{"compound": "TiVC2", "space_group": "P4/mmm", "system": "(110) slab, 6.3 Å thick film", "method": "DFT (PBEsol)", "work function [eV]": 4.0}
{"compound": "Mg2SSe", "space_group": "C2/m", "system": "neutral missing Se atom, in-plane biaxial strain of -2.4%, (11-20) orientation (pseudocubic {110}), 72-atom simulation cell, elemental phases as reference", "method": "PET-MAD-S 1.6 (machine-learned potential)", "formation energy E_f [eV]": 3.0}
{"compound": "MoFePtNi", "space_group": "P4mm", "system": "(110) slab, 5.7 Å thick film", "method": "DFT (PBE)", "magnetization M [μ_B/atom]": 0.8}
{"compound": "MgZnO2", "space_group": "R-3m", "system": "P atom occupying an O lattice site (next to 3 Mg and 3 Zn), site fraction 1/16", "method": "MS2", "calculated max. energy gap near E_F [eV]": 0.850, "calculated gap between the highest occupied and lowest unoccupied levels [eV]": 0.000, "expt.": "Mg0.5Zn0.5O (alloy): band gap 4.5 eV (film, metastable solid solution)"}
{"compound": "Sc2InAl2N5", "space_group": "Cm", "method": "DFT (PBE)", "directionally averaged hole effective mass (harmonic mean) [m0]": 0.563}
{"compound": "Na2MgPb", "space_group": "P6_3/mmc", "system": "(10-10) slab, 4.5 Å thick film", "method": "TPSS", "remark": "doubtful: it includes the strain energy of another functional's geometry", "surface formation energy [J/m²]": 0.4}
{"compound": "Na7LiO4", "space_group": "P-43m", "method": "DFT (PBE)", "maximum zone-centre phonon frequency ω_max of the modelled cell [cm^-1]": 372.4}
{"compound": "SnPtSSe3", "space_group": "P3m1", "system": "Bi atom occupying a S lattice site, site fraction 1/4", "method": "r2SCAN+D3(BJ)", "substitution energy [eV]": 1.9}
{"compound": "RuIr", "space_group": "P-6m2", "system": "neutral interstitial H, 36-site supercell", "method": "DFT (PBEsol)", "density of states within about 0.4 eV of the Fermi energy [states/eV per atom]": 0.932}
{"compound": "HfZrTi2O8", "space_group": "P1", "method": "DFT (PBE)", "excess enthalpy over a mechanical mixture of Pc ZrTiO4 and Pc HfTiO4 [meV/atom]": 0.121}
{"compound": "zinc blende CdTe", "system": "(110) slab, 4.7 Å thick film", "method": "LAK", "EA [eV]": 3.3, "expt.": "CdTe (zinc blende, F-43m): electron affinity 4.28 eV (300 K)"}
{"compound": "Cd2Zn3O5", "space_group": "Cm", "method": "MACE-MPA-0 (machine-learned potential)", "volume per atom [A^3/atom]": 14}
{"compound": "LiGaS2", "space_group": "P3m1", "system": "neutral antisite Li on the Ga sublattice, 36-site supercell", "method": "HSEsol", "remark": "doubtful", "net μ_spin per cell [μB]": 2}
{"compound": "WMoS4", "space_group": "R3m", "system": "neutral interstitial Li, 24-site supercell, all Δμ = 0 relative to the elemental phases", "method": "DFT (r2SCAN)", "remark": "doubtful: it includes the strain energy of another functional's geometry", "formation energy E_f [eV]": -0.3}
{"compound": "LaIrSi3", "space_group": "I4mm", "system": "(100) slab, 8.6 Å thick film", "method": "DFT (r2SCAN)", "density of states within about 0.2 eV of the Fermi energy [states/eV per atom]": 0.451}
{"compound": "lautite (CuAsS)", "space_group": "Pnma", "system": "(001) surface, 10.7 Å film", "method": "DFT-LDA", "remark": "doubtful: it includes the strain energy of another functional's geometry", "surface formation energy [J/m²]": 1.2}
{"compound": "fluorite-type Al2Cu", "system": "(111) slab, 13.2 Å thick film", "method": "DFT-LDA", "work function [eV]": 4.4}
{"compound": "ZrSn2Se3S3", "system": "free-standing 2D crystal", "method": "DFT (r2SCAN)", "ΔE_f [eV atom⁻¹]": -0.8}
{"compound": "BN", "space_group": "F-43m", "system": "As atom occupying a N lattice site, site fraction 1/27", "method": "PBE+D3(BJ)", "remark": "doubtful: it includes the strain energy of another functional's geometry", "substitution energy [eV]": 9.8}
{"compound": "InAl2Sb3", "space_group": "I-4m2", "system": "(100) slab, 4.4 Å thick film", "method": "DFT (PBEsol)", "surface formation energy [J/m²]": 0.5}
{"compound": "Ti3CN2", "space_group": "Immm", "system": "(001) slab, 9.1 Å thick film", "method": "WC", "density of states within about 0.2 eV of the Fermi energy [states/eV per atom]": 0.494}
{"compound": "B3 AlP", "system": "(110) slab, 17.4 Å thick film", "method": "HSE03", "ionization potential (IP) [eV]": 6.1}
{"compound": "Mn2AlB2 MAB phase", "system": "(100) slab, 8.6 Å thick film", "method": "DFT (PBEsol)", "surface formation energy [J/m²]": 3.5}
{"compound": "KSbS2", "space_group": "C2/c", "system": "(001) slab, 14.8 Å thick film", "method": "DFT-LDA", "EA [eV]": 3.7}
{"compound": "Sc2InN3", "space_group": "Pmmm", "method": "DFT (PBEsol)", "remark": "doubtful", "static ε_r": 56}
{"compound": "ScIn3O6", "space_group": "R3", "method": "DFT (PBE)", "lattice parameter a [angstrom]": 5.509, "c-axis lattice parameter [angstrom]": 14.67}
{"compound": "Mg6SiGe2", "space_group": "Immm", "system": "(001) slab, 20.2 Å thick film", "method": "DFT (r2SCAN)", "ionization potential (IP) [eV]": 4.1}
{"compound": "Cs2GeCS", "space_group": "P-6m2", "method": "DFT (PBE)", "remark": "doubtful: it includes the strain energy of another functional's geometry", "ΔE_f [eV atom⁻¹]": 0.4}
{"compound": "AlBN2", "space_group": "Cm", "system": "(010) slab, 6.8 Å thick film", "method": "optB88-vdW", "ionization potential (IP) [eV]": 4.9}
{"compound": "Al2CTe", "space_group": "R3m", "system": "(11-20) slab, 5.4 Å thick film", "method": "DFT (PBEsol)", "EA [eV]": 4.3}
{"compound": "WSn3S8", "space_group": "R-3m", "system": "neutral S vacancy (next to 3 Sn), 24-atom cell, from the pure elements", "method": "DFT (PBE)", "formation energy E_f [eV]": -0.7}
{"compound": "TaNbO5", "space_group": "P1", "system": "vanadium atom occupying a Ta lattice site (site 3 of 3), site fraction 1/6", "method": "DFT (r2SCAN)", "substitution energy [eV]": 1.9}